{"formula": "L12 NbCo3", "sg": "No. 221", "case": "neutral Nb monovacancy (V_Nb), 32-atom cell, Co-rich", "xc": "DFT (PBEsol)", "formation energy [eV]": 3.48}
{"formula": "Hf2Ti3CN4", "sg": "R-3m", "case": "neutral Ti vacancy (site 2 of 2), 40-atom cell, from the pure elements", "xc": "PET-OMAD-S (machine-learned potential)", "formation energy [eV]": 3.85}